Calculated properties

| compound | symmetry | theory | Sn 5s PDOS per atom integrated over occupied states | occupied Sn 5s band centre relative to EF [eV] | Sn 5p PDOS per atom integrated over occupied states | occupied Sn 5p band centre relative to EF [eV] |
|---|---|---|---|---|---|---|
| InNi2Sn | Pmm2, #25 | DFT (r2SCAN) | 1.5 | -7.86 | 2.6 | -3.75 |